Computed values

ThYSe2 (R-3m, #166), wavelength: 633, thickness: 10; PBEsol, from the optical spectrum; Drude plasma frequency: 5.56 eV
Al3ZnPt2 (Pn-3m, #224); r²SCAN+rVV10, from the optical spectrum; Drude plasma frequency: 6.96 eV